Simulation summary

tetragonal BaCu₂O₂ (I4₁/amd), +1% uniaxial strain along [001] by optB88-vdW → strain energy per atom 0.588 meV per atom, σ (uniaxial, tension positive) 1.119 GPa
Tl-2212 (Ba₂CaCu₂O₈Tl₂), +2.4% uniaxial strain along [100] by PET-MAD-S 1.6 (machine-learned potential) → strain energy per atom 3.297 meV per atom, σ (uniaxial, tension positive) 2.922 GPa
hexagonal NaSbSr (P6₃/mmc), -0.5% uniaxial strain along [1-100] by PBEsol → strain energy per atom 0.052 meV per atom, σ (uniaxial, tension positive) -0.101 GPa
orthorhombic Bi₃CoMn (Cmmm), +3.6% shear strain between [001] and [010] by PET-OMat-S (machine-learned potential) → strain energy per atom 0.465 meV per atom, τ 0.168 GPa
monoclinic BaHfO₈Sb₂ (C2/m), -1.5% biaxial strain in the (001) plane by MACE-MPA-0+D3(BJ) (machine-learned potential) → strain energy per atom 2.425 meV per atom, average of the two in-plane principal stresses (tension taken as positive) -1.528 GPa
trigonal NO₂Tl (P3₁21), +2.4% biaxial strain in the (0001) plane, other dimensions held by MACE-MPA-0 (machine-learned potential) → strain energy per atom 2.472 meV per atom, average of the two in-plane principal stresses (tension taken as positive) 0.850 GPa
tetragonal CuRh₈ (I4/mmm), +1.5% shear strain between [001] and [100] by SevenNet-l3i5 (machine-learned potential) → strain energy per atom 1.394 meV per atom, τ 2.124 GPa
cubic K2SnCl6 (Fm-3m), +1% biaxial strain in the (001) plane by LDA → strain energy per atom 0.453 meV per atom, average of the two in-plane principal stresses (tension taken as positive) 0.280 GPa